Compound; Case; Method; Remark; Result
NH2NH(ads) on Ru(0001) with an initial acetylacetonate coverage of 1.9 per nm²; 1.59 nm² cell, acac: acetylacetonate; RPBE//rev-vdW-DF2; the same calculation in rev-vdW-DF2 missed its lab check on clean surfaces; formation energy relative to NH3(g) and H2(g) 1.54 eV
incoming H atom adsorbed on Mo(110) with 14.3 Si per nm² already on the surface; 1.75 nm² surface supercell; rev-vdW-DF2; "this method missed its lab check on clean surfaces; the surface itself rearranges"; ΔEf (vs. H2(g)) -0.44 eV